At the r2SCAN+rVV10 level, the band of the O-H stretch of weakly hydrogen-bonded OH bonded to Si (one mode per cell) at the reacting site before the step O-H* + O-Ru(EtCp)* → (O)2Ru* + EtCpH (earlier: Ru(EtCp)(dmpd) binds at O-H and loses dmpd as Hdmpd; dmpd = 2,4-dimethylpentadienyl) on amorphous SiO2 with 4.1 OH per nm² (1.5 nm² cell) (remark: such values missed their lab check in r2SCAN+rVV10; one small patch, and a learned potential made the glass; rough for a hydrogen-bonded group) shows an anharmonic wavenumber ν̃_anh (Morse approximation) of 3554 cm⁻¹.
According to PBEsol on r2SCAN geometries, molybdenum interstitial in amorphous Na2Si2O5 (defect charge 0, ensemble average over cells) (remark: not checked against measurements; a learned potential made the glass; a lower path may be missing; a saddle is unconfirmed; an electronic state is unsure) has an activation barrier for moving 10 Å from the ground-state site of 3.89 eV.
At the r2SCAN+rVV10 level, the reaction O-H* + SiMeCl3 → O-SiMeCl2* + HCl (first ligand exchange) on monoclinic HfO2(-111) bearing 2.3 terminal OH and 2.3 bridging OH per nm² (hydroxylated) (periodic cell with a 1.31 nm² cross section) (remark: this method missed its lab check on barriers; a lower path may exist) shows an activation barrier from the start of the path of 0.60 eV, an ETS relative to the separated reactants of -0.26 eV, a reverse activation energy from an intermediate of 1.47 eV and a maximum rise in energy from any state to a later one on the full reaction and desorption profile of 0.79 eV.
According to hybrid DFT (HSE06), an O vacancy near the interface of SiO2 on Si(111) (2.5 Å into the amorphous SiO2 from interface 2, at a site bonded to 2 Si) (remark: one site in one model; one charge is only metastable; the carrier is trapped on other atoms nearby; its rebonding leaves an atom further out short of a bond; the defect moves or rebonds away from this site; this method missed its lab check) has a (+1/0) charge transition level above the Si VBM of -2.23 eV and a (+1/0) charge transition level above the VBM of amorphous SiO2 of 1.39 eV.
At the r2SCAN+rVV10//rev-vdW-DF2 level, NH2NH adsorbed on Mo(321) precovered with 9.0 CO per nm² (1.11 nm² cell) (remark: the same calculation in rev-vdW-DF2 missed its lab check on clean surfaces; the layer rearranges into a higher form than its reference, and a lower one may exist; the layer has a lower arrangement that the search missed; the search may have missed a lower arrangement of the layer) shows a formation energy referenced to gas-phase NH3 and H2 of -0.19 eV and a change in adsorbate binding energy from the clean surface (positive = weakened, negative = strengthened) of 0.16 eV.
At the DFT (r2SCAN) level, substitutional Ti on the Mg site neighboring substitutional B on the Mg site in MgO (charge-state-specific ground-state geometry) (remark: the supercell may bias an open shell's anisotropy; not checked against measurements) shows a P_min (q = +2, EF at VBM), lowest principal value of the elastic dipole tensor Pij (P > 0 for expansion) of 3.2 eV, an elastic dipole P_mid (intermediate eigenvalue, positive for outward expansion of the crystal), charge +2, EF = VBM of 4.4 eV and a highest elastic dipole principal value for the defect with charge +2, Fermi level at the top of the valence band (expansion positive) of 10.3 eV.
According to DFT (r2SCAN), diffusion of the O interstitial or interstitialcy in bulk rock-salt TiN (remark: not checked against measurements) has a migration activation energy of 1.06 eV.
According to r2SCAN on r2SCAN+rVV10 geometries, a surface Ir atom (bonded to H and 9 Ir; 1.2 Å below the adsorbate-free surface's top heavy atom) beside intact adsorbed SiH3(NEt2) on Ir(111), with a quarter layer of O in fcc hollows (2×2) (coverage 0.98 per nm²) (remark: at best metastable, as a reacted form is lower) has an Ir Bader charge (ground state) of -0.04 e and a Q_Bader of Ir (final state, incl. core-hole charge) of -0.20 e.
At the level of a collision-limit estimate on CCSD(T)//PBE0-D3(BJ), the gas-phase reaction TaCpCl4 → TaCpCl3 + Cl (remark: not checked against measurements) shows a log₁₀ of the upper-bound high-pressure-limit rate coefficient in s⁻¹ at 200 °C of -18.3, a log₁₀ of the upper-bound high-pressure-limit rate coefficient in s⁻¹ at 300 °C of -12.1 and a log₁₀ of the upper-bound high-pressure-limit rate coefficient in s⁻¹ at 400 °C of -7.8.
At the PBEsol ΔSCF on r2SCAN+rVV10 geometries level, an F atom (in C4F5; bonded to C; F-C 1.35 Å) of reacted hexafluorobutadiene (split into C4F5 (on Si) and F (on Si)) on 2×1-reconstructed Si(100) slab with both atoms of every dimer singly F-terminated (surface coverage 0.85 nm⁻²) (remark: not checked against measurements; other products may be lower) shows a F 1s binding energy shift with respect to the F–C (1.35 Å) F of the free C4F6 molecule of -0.91 eV.
At the PBEsol on HSE06 geometries level, Mg on Si's site next to vanadium (V, which isn't a vacancy) on Si's site in 4H-SiC (P63mc) (4H polytype, charge 0, spin 1/2, on the hexagonal site of Si and the quasi-cubic site of Si, about C1 symmetry, nucleus: C with 3 Si at 1.82 to 1.83 Å and 1 Mg at 2.08 Å, 3.43 Å from the atom with the most spin) shows an isotropic ¹³C hyperfine coupling constant of 11.5 MHz, a dipolar ¹³C hyperfine coupling constant T (A∥ = a_iso + 2T) of 16.3 MHz and a ∫(ρ↑ − ρ↓) dV over the atom's Voronoi cell of 0.166 electrons.
According to r2SCAN with a full core hole, an O atom (neighbours Ga at 1.88 Å (which has 4 O), Zn at 1.92 Å (4 O), Zn at 2.05 Å (4 O), Zn at 2.18 Å (5 O)) in amorphous oxide of Ga and Zn in the atomic ratio 1:2 (non-defective cell, melt-quench realization 1, spectrum broadened by 1 eV, photon energies calibrated using the experimental ZnO peak) (remark: such values missed their lab check; a learned potential made the glass) has an O K-edge absorption threshold (taken at a cross-section of 0.25 Mb) of 532.16 eV, an absorption-weighted mean photon energy ⟨E⟩ at the O K edge from 528 to 548 eV of 538.73 eV, an O K-edge XAS peak position (1st of 3 peaks) of 534.0 eV, a position of the 2nd of 3 oxygen K-edge absorption peaks of 537.3 eV and an O K-edge photoabsorption peak location (no. 3 of 3) of 540.0 eV.